Computed values

compound  space group  case  functional  remark  calculated energy band gap [eV]  measured
monoclinic K4InBrCl4  Cm, no. 8  (001) in-plane biaxial strain of -1.2%  hybrid DFT (HSE06)  -  4.01  -
tetragonal BaCuSeF  P4/nmm, no. 129  -  PBE0  -  3.24  band gap 3.0 eV (P4/nmm, 298 K, bulk, undoped)
InPSTe2  Imm2  at 1 GPa  DFT (LDA)  -  0.00  -
monoclinic Cu2B2S2TeSe  C2, no. 5  -  DFT (PBEsol)  -  1.20  -
orthorhombic GaB2As3  Imm2, no. 44  at the lattice parameters of GaB2P3  CAM-B3LYP  -  3.64  -
C6H6BrN  P21/m  at 1.5 GPa  rVV10  -  3.46  -
monoclinic intermetallic WAu3Ni  C2/c, no. 15  -  N12  -  0.00  -
orthorhombic intermetallic MnFe4Pt3Pd4  Pmmm, no. 47  +3% shear, axes [100] and [010]  DFT (r2SCAN)  not the ground state  0.00  -